First-principles data

With HISS+SOC, we obtain for a (010) film of LaYIrGa (about 10 Å thick (on the ordered crystal's own axes), with Al for the outermost Ga) a theoretical band gap of 0.0 eV. With optB88-vdW, we obtain for the (110) face of HfAlC2 (No. 123) (t_film = 9.0 Å) a work function of 4.5 eV.